Calculated properties

r²SCAN predicts that a Si dangling bond (backed by two O and one Si) near the interface of SiO2 on Si(110) (1.4 Å into the amorphous SiO2 from interface 1) (remark: one site in one model; one charge is only metastable; the same calculation in HSE06 missed its lab check) has an ε(0/-1) − E_VBM, Si of 1.25 eV.